Simulation summary

PET-OMAD-S (machine-learned potential) gives InGa$_{3}$Al$_{2}$N$_{6}$ in Cm (-1% biaxial strain in the (001) plane) a volume of 11.5 Å³/atom.